{"formula": "cubic Mo (molybdenum)", "sg": "Im-3m, #229", "case": "cleavage through a sheet of Si on Mo sites in the (100) plane, Γ_Si = 2.52 nm⁻² (1 per 4 primitive 2D cells), cell charge q = 0, cleaved between atomic planes spaced by 1.58 Å", "xc": "PBEsol on rescaled r2SCAN geometries", "remark": "the same calculation in r2SCAN missed its lab check; may be of another magnetic state", "change in relaxed cleavage energy per silicon atom (energy of segregation from the crystal to the cleaved surface, negative means embrittlement) [eV]": -1.27, "relative change in relaxed work of separation with respect to the pure crystal [%]": -7.3}